First-principles data

crystal; symmetry; case; functional; result
Sc₂ZrOs₃Si₃; Amm2; 189Os Mössbauer spectrum; r2SCAN; mean isomer shift δ (vs. ¹⁸⁹Ir source) -0.01 mm/s
TaNbRhPt; Pmmm; -; r2SCAN; "η_Q(Rh) 0.14; electric field gradient (EFG) V_zz at platinum nuclei -6.23 ×10²¹ V/m²; η_Q(Pt) 0.08"
I-42d SiO2(100) on I-43d Th3P4(110); -; -; r²SCAN+rVV10; "interface separation energy 1.68 J m-2; interfacial dipole 0.61 eV"
wurtzite-derived Zn₃WN₄; -; W_Zn, 4b site (0.25, 0.33, 0.5); r²SCAN with HSE06 band edges; "zero-phonon energy for electron capture at a centre of charge +3 2.17 eV; Franck-Condon shift d_FC for capture of an electron by a center of charge +3 0.37 eV; mean phonon energy ħω for electron capture at q = +3 81 meV; peak emission energy E_em for electron capture at charge +3 (if radiative) 1.80 eV; emission FWHM at 300 K for electron capture in charge state +3 0.42 eV"